According to r²SCAN, Mg5I2O12 [P1, triclinic] has a mean Bader atomic volume of magnesium of 4.8 Å³, a mean Bader atomic volume of iodine of 8.2 Å³ and a mean Bader atomic volume of oxygen of 13.6 Å³.

According to r²SCAN+rVV10, TlHgICl2 [P21/m] has an average Tl Bader charge of 0.71 e, an average Hg Bader charge of 0.72 e, an average I Bader charge of -0.26 e and an average Cl Bader charge of -0.58 e.

At the r²SCAN+rVV10 level, Ac6CrGe2S14 [P1, triclinic] shows a nearest-neighbour Ge–S distance of 2.18 Å, a nearest-neighbour Cr–S distance of 2.52 Å and a nearest-neighbour Ac–S distance of 2.93 Å.

At the HSE06 level, Na3PaO4 [Fmmm, orthorhombic] shows a calculated minimum direct energy gap of 5.12 eV, a calculated band gap with SOC of 4.81 eV and a calculated minimum direct band gap with spin-orbit coupling of 4.81 eV.

According to r²SCAN, NiZr2N2 [I4/mmm] has a plasma energy ħω_p of 4.75 eV, a root-mean-square Fermi velocity of 5.14 ×10⁵ m/s, a ρλ of 12.0 ×10⁻¹⁶ Ω m², a smallest intraband plasma frequency of 3.59 eV, a maximum plasma energy ħω_p of 5.23 eV and a ρ0λ along the best axis of 10.5 ×10⁻¹⁶ Ω m².

At the r²SCAN level, La6Au2Al [Immm] shows a plasma energy ħω_p of 1.88 eV, a root-mean-square Fermi velocity of 1.96 ×10⁵ m/s, a ρλ of 29.6 ×10⁻¹⁶ Ω m², a smallest intraband plasma frequency of 1.78 eV, a maximum plasma energy ħω_p of 1.99 eV and a ρ0λ along the best axis of 26.7 ×10⁻¹⁶ Ω m².

At the r²SCAN+U level, VO2 [Cc] shows an electron occupation of the 3d subshell per vanadium atom of 2.9, a mean energy of the filled vanadium 3d states measured from the valence band edge of -3.77 eV, an electron occupation of the 2p subshell per oxygen atom of 4.9 and a mean energy of the filled oxygen 2p states measured from the valence band edge of -4.14 eV.

At the r²SCAN level, Sc2HfPt2 [P4/mbm, tetragonal] shows a hyperbolic window width of 0.00 eV and a mean imaginary part of the interband dielectric function from 800 to 2500 nm of 44.